crystal & symmetry & case & functional & remark & result \\
\hline
MoTa2VO8 & Cm & +1% biaxial strain in the (001) plane & PET-OMat-S (machine-learned potential) & - & strain energy per atom 2.673 meV/atom; mean biaxial stress (tension positive) 3.033 GPa \\
YNi2Si2 & I4/mmm & +1% uniaxial strain along [001] & PET-OMat-S (machine-learned potential) & - & strain energy per atom 0.616 meV/atom; uniaxial stress (tension positive) 1.352 GPa \\
KTiS2 & R-3m, No. 166 & under biaxial strain of -1.5% in the (11-20) plane & MACE-MPA-0 (machine-learned potential) & - & strain energy per atom 3.661 meV/atom; mean biaxial stress (tension positive) -1.913 GPa \\
YPtBi & F-43m & -1% uniaxial strain along [111] & optB88-vdW & - & strain energy per atom 0.778 meV/atom; uniaxial stress (tension positive) -1.014 GPa \\
Sn3V2O8 & - & 2D slab, both in-plane lattice constants changed by +1.2% & PET-OMat-S (machine-learned potential) & - & strain energy per atom 0.747 meV/atom; average in-plane stress σ2D (+ tensile, − compressive) 0.354 N/m \\
chalcopyrite CdSiAs2 & - & under biaxial strain of +3% in the (001) plane & PBE+D3(BJ) & - & strain energy per atom 9.904 meV/atom; mean biaxial stress (tension positive) 2.106 GPa \\
Sr2TiSnO6 & I4/m, No. 87 & +2% [110] uniaxial strain & rigid-ion Morse (force field) & doubtful & strain energy per atom 2.955 meV/atom; uniaxial stress (tension positive) 3.619 GPa \\
beta-Ag2Se & - & +1.5% (001) biaxial strain, out-of-plane dimension fixed & DFT-PBEsol & - & strain energy per atom 4.491 meV/atom; mean biaxial stress (tension positive) 2.457 GPa \\
TaNb3As2Bi2 & Pmm2, No. 25 & +1.5% [001] uniaxial strain & DFT-PBEsol & - & strain energy per atom 1.714 meV/atom; uniaxial stress (tension positive) 1.855 GPa \\
Hf2ZrS2Se4 & - & 2D slab, both in-plane lattice constants changed by +1% & DFT-PBE & - & strain energy per atom 2.075 meV/atom; average in-plane stress σ2D (+ tensile, − compressive) 0.805 N/m \\
KBe2BO3F2 & R32, No. 155 & under uniaxial strain of +1.6% in the [11-20] direction, other dimensions fixed & DFT-PBEsol & - & strain energy per atom 1.744 meV/atom; uniaxial stress (tension positive) 3.424 GPa \\
cubic SrSnO3 & Pm-3m, No. 221 & -2% [111] uniaxial strain & DFT-PBEsol & - & strain energy per atom 3.652 meV/atom; uniaxial stress (tension positive) -4.386 GPa \\
Ba3HfTi2O9 & Cmmm, No. 65 & -1% [100] uniaxial strain & MACE-MPA-0 (machine-learned potential) & - & strain energy per atom 1.120 meV/atom; uniaxial stress (tension positive) -2.639 GPa \\
In4NPAs2 & Cm, No. 8 & under biaxial strain of -1% in the (001) plane & PET-MAD-S 1.6 (machine-learned potential) & - & strain energy per atom 1.541 meV/atom; mean biaxial stress (tension positive) -1.052 GPa \\
SnGe & P63mc, No. 186 & under biaxial strain of +2.4% in the (11-20) plane & DFT (LDA) & - & strain energy per atom 12.41 meV/atom; mean biaxial stress (tension positive) 2.753 GPa \\
SrCaHfIrO6 & I-4, No. 82 & +0.75% [100] uniaxial strain & MACE-MPA-0 (machine-learned potential) & - & strain energy per atom 0.327 meV/atom; uniaxial stress (tension positive) 1.085 GPa \\
YAgO2 & P63/mmc & +3.6% biaxial strain in the (0001) plane, other dimensions held & optB88-vdW & - & strain energy per atom 28.41 meV/atom; mean biaxial stress (tension positive) 7.048 GPa \\
SnSi5 & P3m1 & +1% biaxial strain in the (0001) plane, other dimensions held & PET-MAD-S 1.6 (machine-learned potential) & - & strain energy per atom 2.512 meV/atom; mean biaxial stress (tension positive) 1.765 GPa \\
PdNb2S6 & - & 2D slab, both in-plane lattice constants changed by +2% & MACE-MPA-0 (machine-learned potential) & - & strain energy per atom 10.71 meV/atom; average in-plane stress σ2D (+ tensile, − compressive) 2.484 N/m \\
Al & - & under biaxial strain of +1% in the (001) plane & DFT-PBE & doubtful & strain energy per atom 2.267 meV/atom \\
tetragonal PbTiO3 & P4mm, No. 99 & under biaxial strain of +1.6% in the (001) plane & PET-MAD-S 1.6 (machine-learned potential) & - & strain energy per atom 2.851 meV/atom; mean biaxial stress (tension positive) 2.191 GPa \\
SrCu2O3 & Cmmm, No. 65 & under biaxial strain of -2.4% in the (010) plane & PET-MAD-S 1.6 (machine-learned potential) & - & strain energy per atom 9.076 meV/atom; mean biaxial stress (tension positive) -4.813 GPa \\
GaAl2Sb3 & P3m1, No. 156 & +2.4% (10-10) biaxial strain, out-of-plane dimension fixed & PBE+SOC & - & strain energy per atom 11.57 meV/atom; mean biaxial stress (tension positive) 2.405 GPa \\
AlBN2 & P3m1 & -3.6% biaxial strain in the (0001) plane & DFT-PBEsol & - & strain energy per atom 40.96 meV/atom; mean biaxial stress (tension positive) -23.55 GPa \\